GeMgO6Te (P312, no. 149) / GGA-PBEsol / magnetic moment: 0.00 Bohr magnetons per atom
NaLi3Ba (Cm) / r²SCAN / magnetic moment: 0.00 Bohr magnetons per atom
AlBe2Cu2Zr (Cmmm, no. 65) / r²SCAN / magnetic moment: 0.00 Bohr magnetons per atom
CsNbN2 (P41212) / GGA-PBE / magnetic moment: 0.00 Bohr magnetons per atom
Ca2NaO4Ti (Cmmm, no. 65) / r²SCAN / magnetic moment: 0.00 Bohr magnetons per atom
As3Sc7 (P63mc, no. 186) / GGA-PBE / magnetic moment: 0.08 Bohr magnetons per atom
Br2CrI4Li3 (C2, no. 5) / r2SCAN+rVV10 (remark: the magnetic order is undecided) / magnetic moment: 0.30 Bohr magnetons per atom
BiGdNa2Te4 (Cccm, no. 66) / r2SCAN+rVV10 / magnetic moment: 0.00 Bohr magnetons per atom
Li3FeF6 (P21/c) / r2SCAN+U (remark: the magnetic order is undecided) / magnetic moment: 0.50 Bohr magnetons per atom
CrF4Li (P2/c, no. 13) / r2SCAN+U / magnetic moment: 0.50 Bohr magnetons per atom
CsCu3Se3 (Pm-3n, no. 223) / r²SCAN / magnetic moment: 0.00 Bohr magnetons per atom
ZnSnAs2 (zinc tin arsenide) (Pna21, no. 33) / GGA-PBE / magnetic moment: 0.00 Bohr magnetons per atom
WSeS (tungsten sulfoselenide) (R-3m, no. 166) / r2SCAN+rVV10 / magnetic moment: 0.00 Bohr magnetons per atom
TaSe2 (Pnnm) / GGA-PBE / magnetic moment: 0.00 Bohr magnetons per atom
double perovskite AgBr6Cs2Ga / r2SCAN+rVV10 / magnetic moment: 0.00 Bohr magnetons per atom
B2LuMn2 (I4/mmm, no. 139) / GGA-PBE / magnetic moment: 0.00 Bohr magnetons per atom
AsAuK2 (C2/c, no. 15) / r²SCAN / magnetic moment: 0.00 Bohr magnetons per atom
Sr4Pt5Sn3 (Amm2) / r²SCAN / magnetic moment: 0.00 Bohr magnetons per atom
RbAuI2 (P6222) / GGA-PBE / magnetic moment: 0.00 Bohr magnetons per atom
LaPt2Si (Cmcm, no. 63) / r²SCAN / magnetic moment: 0.00 Bohr magnetons per atom
Ge3LaNi (I4mm, no. 107) / r²SCAN / magnetic moment: 0.00 Bohr magnetons per atom
Cl2·H2O (P21, no. 4) / PBE+D3 / magnetic moment: 0.00 Bohr magnetons per atom
CdLi2Pb (F-43m, no. 216) / r²SCAN / magnetic moment: 0.00 Bohr magnetons per atom
F6FeLiMg (P42nm, no. 102) / GGA-PBE / magnetic moment: 0.00 Bohr magnetons per atom
BrI4KSr2 (I4/mcm, no. 140) / r2SCAN+rVV10 / magnetic moment: 0.00 Bohr magnetons per atom
BiIO4 (C2/m, no. 12) / r2SCAN+rVV10 / magnetic moment: 0.00 Bohr magnetons per atom
LuPd2Th (Pmma, no. 51) / r²SCAN / magnetic moment: 0.00 Bohr magnetons per atom
NaNiMn2O6 (C2/m) / r2SCAN+U / magnetic moment: 0.50 Bohr magnetons per atom
AlNNb2 (P-3m1, no. 164) / r²SCAN / magnetic moment: 0.00 Bohr magnetons per atom
IrO4V (Pmmm, no. 47) / r²SCAN / magnetic moment: 0.00 Bohr magnetons per atom
Hg2Li6S5 (Fmm2, no. 42) / r²SCAN / magnetic moment: 0.00 Bohr magnetons per atom
Hf2P5Pa2Th (R3m, no. 160) / r²SCAN / magnetic moment: 0.00 Bohr magnetons per atom